Calculations on an O atom (bonded to 2 In and 2 Ga; 2.87 Å from the defect) at an O vacancy holding one H (charge +1; as H on metal; the missing O was bonded to 1 In and 2 Zn; nearest metals Zn at 1.8 Å, In at 2.2 Å, Zn at 2.3 Å, In at 2.8 Å and Ga at 3.1 Å) in a-InGaZnO$_4$ (cooling rate 270 K/ps) with r2SCAN (remark: such values missed their lab check; a learned potential made the glass; includes a lasting rearrangement of the glass) yield a quadrupole coupling C_Q of ¹⁷O of 3.64 MHz and a field-gradient asymmetry η of 0.15.
With RPBE//r²SCAN+rVV10, we obtain for the etch step (*C)3Si(OH) + H2O(g) + H2O(g) → (*C)2Si(OH)2 + *CH + H2O(g) (H2O breaking the Si-C back bond, with a second H2O as the proton's relay) on 4H-SiC(0001) with a monolayer of OH (one on each top-layer Si) (periodic slab with a lateral area of 0.98 nm²) (remark: r2SCAN+rVV10 missed its lab check on barriers; a higher saddle may lie on the way; on the hexagonally stacked one of this polytype's two terraces; the saddle covers only a later part of the step; the saddle covers only part of the step) a reverse barrier (from the adsorbed products) of 2.51 eV.
With transition-state theory on optB88-vdW//r²SCAN+rVV10, we obtain for tetrakis(ethylmethylamido)hafnium adsorbed on a full inhibitor layer of acetic acid (bound by AcOH + OH* → C2H3O2* + H2O; 3.4 per nm²) on a-SiO$_2$ (4.1 OH/nm²) (in-plane cell area 1.45 nm², pressure of the gas 10 Pa) (remark: not checked against measurements; one patch of a glass that a learned potential made; the slab has a lower form; with estimated vibrations) a log10 of the equilibrium fractional coverage by the intact molecule, ignoring reactions (250 °C) of -9.3.
Calculations on gas-phase NH$_3$ activation by Co(CH$_2$CHCH$_2$)(CO)$_2$ through oxidative addition to yield CoH(CH$_2$CHCH$_2$)(NH$_2$)(CO)$_2$ with ωB97X-D3(BJ) yield a Hirshfeld charge on the Co in the first reactant of -0.01 e, a N-H distance (reacting bond in the second reactant) of 1.01 Å, a N-H Mayer bond order (reacting bond in the second reactant) of 1.00 and a Hirshfeld charge on the N in the second reactant of -0.33 e.
Calculations on gaseous GeMe2F2⁺ (doublet, cation of: difluorodimethylgermane) with ωB97X-D3(BJ) yield a Hirshfeld charge on the Ge atom of 0.74 e, a least positive Hirshfeld charge on one methyl ligand of 0.20 e, a most positive Hirshfeld charge on one methyl ligand of 0.37 e, a Hirshfeld charge on each F atom of -0.15 e, a Hirshfeld spin population on the Ge atom of 0.17 and a lowest Hirshfeld spin population on one methyl ligand of 0.12.
Calculations on Hf(OMe)4 adsorbed on hydroxylated α-Al2O3(0001), with 15.3 bridging OH per nm² (coverage 0.73 per nm², intact) with r²SCAN+rVV10 (remark: not checked against measurements; counts from the monomer, though the vapour can be largely dimers) yield an adsorption energy (negative if bound) of -1.89 eV.
Calculations on CHNH adsorbed on Hf/N-terminated HfN(100) with rev-vdW-DF2 (remark: this method missed its lab check; the program warned about an electronic state) yield a formation energy (against CH4(g), NH3(g) and H2(g)) of 0.94 eV.
Calculations on the band of the symmetric Ge-H stretch of GeH3 bonded to Ge (one mode per cell) at the reacting site after the step GeH4(g) → GeH3* + H* (at neighbouring atoms of two dimers in one row (bare Ge and bare Ge)) on clean Si(001)-(2×1) surface (lateral cell size 2.4 nm²) with r²SCAN+rVV10 (remark: not checked against measurements; this method's intensities are noisy on Si and Ge, and weak ones by twofold or more; the product may have lower forms) yield an infrared intensity (per cell, field normal to the surface) of 20 km/mol.
With LAK on r²SCAN geometries, we obtain for an O atom (bonded to 3 Ga; 1.84 Å from the defect) at interstitial H (charge -1; as a hydroxyl; nearest metals Ga at 2.6 Å, Ga at 2.6 Å, In at 2.8 Å, Ga at 3.1 Å and Ga at 3.1 Å) in a-InGaO (In:Ga = 1:5) (remark: such values missed their lab check; a learned potential made the glass; metals trap two of the electrons, and in HSE06 such forms are almost never as stable as charge +1) a quadrupole coupling C_Q of ¹⁷O of 4.34 MHz.
With ωB97M-V//ωB97X-D3(BJ), we obtain for the gas-phase dissociation HfH3(SH)⁺ (rearranged) → HfH3 + SH⁺ (remark: not checked against measurements) a dissociation energy at 0 K of 5.81 eV.
Calculations on a bismuth-for-gallium substitution in corundum-type gallia with DD-RSH-CAM (remark: spin-orbit coupling matters here, and is left out; the host's gap may be too wide) yield a transition level above valence band (+2/0) of 3.33 eV and a transition level below conduction band (+2/0) of 2.57 eV.
Calculations on an added S atom (bonded to 1 H at 1.34 Å and 1 Si at 2.12 Å with an angle of 100°; 0.7 Å into the amorphous SiO2 from the interface) at a Si dangling bond (backed by three Si, a model of the Pb1 centre) with added SH (charge 0; 0.4 Å into the amorphous SiO2 from the interface) in a stack of SiO2 on Si(001) with r²SCAN ΔSCF on HSE06 geometries (remark: atoms' shifts narrowly missed their lab check; one small model of the interface) yield a core-level S 2p3/2 binding energy (from the valence band maximum of Si, calibrated to one measured line) of 162.00 eV.
With r2SCAN, we obtain for an N vacancy in a stack of amorphous ZrO2 between TiN(001) electrodes with 5.2 more O per nm² (4.3 Å inside the electrode from interface 1, at a site bonded to 6 Ti, 8.6×10¹³ per cm²) (remark: one site in one model; not checked against measurements) a formation energy at the electrode's Fermi level (against N2 molecules) of 3.19 eV.
Calculations on CaPdPb in No. 62 (r2SCAN cell and atomic positions, with c > a > b) with HSE06 yield a ballistic conductance per area (across the (001) plane) of 0.387 ×10¹⁵ S/m², a ballistic conductance per area (across the (100) plane) of 0.303 ×10¹⁵ S/m², a ballistic conductance per area (across the (010) plane) of 0.369 ×10¹⁵ S/m², a ballistic conductance per area (across the (110) plane) of 0.352 ×10¹⁵ S/m², a ballistic conductance per area (across the (101) plane) of 0.364 ×10¹⁵ S/m² and a ballistic conductance per area (across the (011) plane) of 0.390 ×10¹⁵ S/m².
With LAK ΔSCF on r²SCAN geometries, we obtain for an O atom (bonded to 4 Al at 1.77 to 2.22 Å; 5.4 Å into the amorphous Al2O3 from the electrode's outer plane) in a stack of W(110)/a-Al$_2$O$_3$/W(110) stack with 6.2 extra O atoms per nm² (remark: atoms' shifts narrowly missed their lab check; one small model of the interface; the stack has a lower, rebuilt form; the oxide's binding energies are probably too high) a core-level O 1s binding energy (from the Fermi level, calibrated to one measured line) of 531.99 eV.
Calculations on the reaction GeH3SiH3(g) + H* → GeH3* + SiH4(g) (exchange with a surface group; the molecule's Ge atom gives one of its own H atoms to the leaving group, and takes the surface's) at a surface Ge atom next to Ge on H/Si(001)-(2×1) surface (periodic cell with a 2.36 nm² cross section) with transition-state theory on HSE06-D3(BJ)//r²SCAN+rVV10 with a CCSD(T) cluster correction (remark: not checked against measurements) yield a log10 of the rate constant of crossing the barrier in s⁻¹ (from the adsorbed state, 800 °C) of 5.5 and a log10 of the rate constant of crossing the barrier in s⁻¹ (from the adsorbed state, 1000 °C) of 6.8.
Calculations on a free-standing 0.69 nm thick (100) film of TaAs in I41md (4 atomic layers) with r2SCAN (remark: this method missed its lab check on elements' work functions) yield a work function of 4.86 eV.
With harmonic transition-state theory on rev-vdW-DF2, we obtain for the reaction AlH(CH3)F* → AlHF* + CH3* on Al-terminated γ-TiAl(110) (remark: this method missed its lab check on barriers) a log10 of the forward rate constant in s⁻¹ (200 °C) of 4.3, a log10 of the forward rate constant in s⁻¹ (300 °C) of 5.9, a log10 of the forward rate constant in s⁻¹ (400 °C) of 6.9, a log10 of the backward rate constant in s⁻¹ (300 °C, per site at unit coverages) of 9.7 and a log10 of the reaction probability per collision from the gas (300 °C) of 0.0.
Calculations on an In atom (bonded to 5 O; 3.60 Å from the defect) at interstitial H (charge -1; as H on metal; nearest metals Zn at 1.6 Å, In at 2.1 Å, In at 3.1 Å, In at 3.6 Å and Zn at 3.6 Å) in a-InZnO (In:Zn = 2:1) with r2SCAN (remark: such values missed their lab check, which had only other elements; a learned potential made the glass; usually not the lowest form at this charge) yield a quadrupole coupling C_Q of ¹¹⁵In of -192 MHz and a field-gradient asymmetry η of 0.33.
With harmonic transition-state theory on RPBE//rev-vdW-DF2, we obtain for the reaction Al(dmap)Cl* → Al(dmap)* + Cl* on Al/Ni-terminated NiAl(110) (dmap: 1-dimethylamino-2-propoxide) a log10 of the forward rate constant in s⁻¹ (200 °C) of 5.8, a log10 of the forward rate constant in s⁻¹ (300 °C) of 7.0 and a log10 of the forward rate constant in s⁻¹ (400 °C) of 7.9.
Calculations on the gas-phase dissociation SeMe(iPr) → SeMe + iPr with B2GP-PLYP-D3(BJ)//ωB97X-D3(BJ) (remark: not checked against measurements) yield a bond dissociation energy at 0 K of 2.46 eV.
Calculations on the nickel–rhenium neutral-atom pair in isolation (best candidate found for the electronic ground state) with scalar-relativistic r²SCAN yield an energy of the next electron configuration found above the lowest (0.9 Å apart) of 0.19 eV, an energy of the next electron configuration found above the lowest (1 Å apart) of 0.15 eV, an energy of the next electron configuration found above the lowest (1.1 Å apart) of 0.41 eV, an energy of the next electron configuration found above the lowest (1.2 Å apart) of 0.32 eV, an energy of the next electron configuration found above the lowest (1.3 Å apart) of 0.21 eV and an energy of the next electron configuration found above the lowest (1.4 Å apart) of 0.17 eV.
With r²SCAN+rVV10, we obtain for the added Ir atom (originally bonded to 3 Ir) carrying 2 Cl and 3 CO on Ir(111) + adatom (lateral cell area of 1.59 nm²) (remark: a state may be metastable) a Bader charge of the Ir atom of 0.71 e, a total Bader charge of the ligands of -1.36 e, an outward displacement of the Ir atom of 0.63 Å, a length of the Ir atom's shortest bond to the surface of 2.77 Å and a number of the Ir atom's remaining bonds to the surface of 2.
With ωB97M-V//ωB97X-D3(BJ), we obtain for the gas-phase dissociation SbH2(OiPr)⁻ → SbH2⁻ + OiPr (remark: not checked against measurements) a dissociation energy at 0 K of 1.52 eV.